DFT results

[ωB97M-V//ωB97X-D3(BJ)] gaseous Fe(CO)4(PF3), name: tetracarbonyl(trifluorophosphine)iron: Fe 3d AO contribution to the ionized MO (vertical ionization) = 60 %, C 2p AO contribution to the ionized MO (vertical ionization) = 17 %, O 2p AO contribution to the ionized MO (vertical ionization) = 14 %, rms radius of the orbital vacated by ionization without geometry relaxation = 1.6 Å